Compound; Symmetry; Case; Functional; Result
Ti2PtPdSi4; Pm; -2.4% biaxial strain in the (100) plane; revPBE; N(E) within ~0.2 eV of EF 0.461 states/eV per atom
TiS2; P-3m1; -; AM05; "N(E) within ~0.2 eV of EF 0.194 states/eV per atom; mean Fermi speed 3.464 10⁵ m/s"